Calculated properties

GGA-PBEsol predicts that HfNbCN (space group P-6m2, hexagonal) has a bulk elastic modulus of 235 GPa. PET-MAD-S 1.6 (machine-learned potential) predicts that Hf3Zr3CN5 (space group Cm) has a bulk elastic modulus of 239 GPa. GGA-PBEsol gives RuNiSi4 (space group P4/mmm, tetragonal) a bulk elastic modulus of 170 GPa. GGA-PBEsol gives Ni2Sn (space group P63/mmc) a bulk elastic modulus of 169 GPa. MACE-MPA-0 (machine-learned potential) predicts that Mn2Ag3Ni3 (space group P-4m2) has a bulk elastic modulus of 123 GPa. GGA-PBEsol predicts that Ga2Al2N3P (space group Pm, monoclinic) has a bulk elastic modulus of 152 GPa. PET-OMAD-S (machine-learned potential) predicts that TaNbC2 (space group P4/mmm, tetragonal) has a bulk elastic modulus of 290 GPa. PET-MAD-S 1.6 (machine-learned potential) predicts that Hf2AuCuSi4 (space group P-4m2) has a bulk elastic modulus of 129 GPa. GGA-PBEsol gives tungsten phosphide (WP) (space group P-6m2, hexagonal) a bulk elastic modulus of 259 GPa. PET-OMat-S (machine-learned potential) gives Ti2Fe3Ga (space group P63/mmc, hexagonal) a bulk elastic modulus of 161 GPa. MEAM (force field) predicts that MnFe5Co (space group Cm) has a bulk elastic modulus of 175 GPa. LDA gives rocksalt indium monoselenide a bulk elastic modulus of 61 GPa. When InSe (Fm-3m) is measured, the bulk modulus is 51.2 GPa (rock-salt, high-pressure phase, equation of state extrapolated to zero pressure, powder XRD). SevenNet-0 (machine-learned potential) gives Fe8CoNi3 (space group P-3m1, trigonal) a bulk elastic modulus of 260 GPa. PET-OMat-S (machine-learned potential) gives θ-Ga2Cu (space group P4/mmm, tetragonal) (in the unit cell of Al2Cu) a bulk elastic modulus of 84 GPa. r²SCAN gives thallium iodide (TlI) (space group Fm-3m, cubic) a bulk elastic modulus of 16 GPa. As measured, TlI (Cmcm) has a bulk modulus of 17.1 GPa. PET-OMAD-S (machine-learned potential) predicts that SnPbGe2 (space group P3m1, trigonal) has a bulk elastic modulus of 44 GPa. PET-OMat-S (machine-learned potential) predicts that Ga4SbAs3 (space group P-43m, cubic) (in the unit cell of In4SbAs3) has a bulk elastic modulus of 18 GPa. r²SCAN gives antifluorite magnesium plumbide (in the unit cell of Mg2Sn) a bulk elastic modulus of 48 GPa. When unstrained Mg2Pb (Fm-3m) is measured, the bulk modulus is 38.6 GPa. GGA-PBE gives fcc cobalt a bulk elastic modulus of 203 GPa. Measurements on it find a bulk modulus of 187 GPa (fcc). PET-OMat-S+D3(BJ) (machine-learned potential) predicts that anti-Ruddlesden-Popper Ba4Sb2O has a bulk elastic modulus of 37 GPa. MACE-MPA-0 (machine-learned potential) gives In3Ga2N5 (space group R-3m, rhombohedral) a bulk elastic modulus of 180 GPa. GGA-PBEsol gives In4SbAs3 (space group P-43m, cubic) a bulk elastic modulus of 51 GPa. PET-MAD-S 1.6 (machine-learned potential) gives IrCuAl2 (space group P4/mmm, tetragonal) a bulk elastic modulus of 154 GPa. MACE-MPA-0+D3(BJ) (machine-learned potential) predicts that Al4P3As (space group Amm2, orthorhombic) has a bulk elastic modulus of 100 GPa.